Simulation summary

Within DD-PBE0, one H atom captured in an O vacancy in a-GaSnZnO_x (Ga:Sn:Zn = 1:2:4) (remark: a learned potential made the glass; not checked against measurements) is found to have a standard deviation over vacancy sites of the energy change per H on trapping H from H2 gas, charge 0 for the empty and +1 for the filled vacancy, Fermi level at the conduction band minimum (CBM) of 0.33 eV and a standard deviation over vacancy sites of the energy change per H on trapping H from H2 gas, charge +2 for the empty and +1 for the filled vacancy, Fermi level at the conduction band minimum (CBM) of 0.38 eV.

The etch step *Al + *OH + HI(g) → *Al-I + H2O(g) (HI turning OH into H2O) on a-Al2O3 with 7.2 OH/nm² (surface area of 1.11 nm² per cell) was studied in ωB97M-V//r²SCAN+rVV10 (remark: not checked against measurements; a higher saddle may lie on the way; a lower path may exist; one patch of a glass that a learned potential made; other bonds change too; the saddle covers only a later part of the step; the saddle covers only part of the step; the surface is metastable, as it has a lower form), where its reverse activation energy from the adsorbed products equals 0.04 eV.

Within harmonic transition-state theory on optB88-vdW//rev-vdW-DF2, SiHBr2(ads) → SiHBr(ads) + Br(ads) on hexagonal MoSi2(10-11) (Si termination) (remark: the same calculation in rev-vdW-DF2 missed its lab check on barriers; the surface itself rearranges; a bond is so stretched that an adsorbate may be little more than its pieces; the path may not begin at the reactant's pose) is found to have a base-10 logarithm of the forward reaction rate constant in s⁻¹ at 200 °C of 10.0, a base-10 logarithm of the forward reaction rate constant in s⁻¹ at 300 °C of 10.4 and a base-10 logarithm of the forward reaction rate constant in s⁻¹ at 400 °C of 10.7.

Within TASK, C_i near the Al2O3/4H-SiC(0001) interface (3.1 Å into the amorphous Al2O3 from interface 1, the Si face, (0001), of 4H-SiC against Al2O3, bonded to 1 Al + 2 O at charge +2, bonded to 4 Al at charge -4) (remark: one site in one model; includes a wider rearrangement of the stack; the defect moves or rebonds away from this site; its depth differs with its charge; the same calculation in HSE06 missed its lab check) is found to have a Fermi level above the 4H-SiC VBM at which charge states 0 and -3 have equal formation energy of 1.31 eV.

the aqueous cleavage of the Ti-O bond of Ti(OH)3-OTi(OH)3 (a cluster model of TiO2) by HO2⁻ (keeping its O-O bond) (3 further explicit waters, etchant at 1 mol/L, a path on which the metal first binds the new group) was studied in LC-ωPBE-D3(BJ)/SMD//B3LYP-D4 (remark: this method missed its lab check; the metal has fewer neighbors than in many solids, so may react far more easily than its film; the metal may hold too few waters; ωB97M-V's barriers on metals are below measured ones; forms with a further bridge, which can be much lower, were left out), where its overall free-energy barrier ΔG‡ (25 °C, largest climb from the reactants or any earlier minimum) equals 35.4 kJ mol⁻¹ and its log10 of the Eyring rate constant per bond (s⁻¹) at 25 °C and 1 M etchant equals 6.6.

Within r²SCAN+rVV10, an isolated Hf atom adsorbed at the B-type ledge of Al(111) (triangular microfacet geometry) (remark: this method missed its lab check on barriers; the adatom is metastable, as it's lower once it enters or rearranges the surface) is found to have an activation energy for adatom hopping on the upper terrace of 0.232 eV, a hopping activation energy along the base of the step of 0.214 eV, a hopping barrier for interlayer transport down the step, measured from the upper-edge site of 1.040 eV, an ESB for a descending hop (descent transition state relative to terrace transition state) of 1.068 eV, a step-descent barrier by exchange, from the upper step edge of 0.037 eV and an Ehrlich–Schwöbel barrier via atomic exchange (saddle-point energy at the step minus that on the terrace) of 0.065 eV.

Within PW6B95-D3(BJ)//ωB97X-D3(BJ) (ωB97X-V for some structures), the ligand-exchange reaction Ni(CH2CHCH2)2(g) + SiH3N(CH3)2(g) → Ni(CH2CHCH2)(N(CH3)2)(g) + SiH3CH2CHCH2(g) (remark: not checked against measurements) is found to have a heat of reaction ΔH at 298 K of 113.8 kJ mol⁻¹.

Within HSE06 on r²SCAN geometries, an O atom (bonded to 3 Ga; 3.12 Å from the defect) at interstitial H (charge +1; as a hydroxyl; nearest metals Ga at 2.5 Å, Ga at 2.5 Å, Ga at 2.7 Å, Ga at 2.9 Å and Ga at 3.1 Å) in Ga2O3 (amorphous) (remark: such values missed their lab check; a learned potential made the glass) is found to have an oxygen-17 quadrupolar coupling C_Q of 6.04 MHz.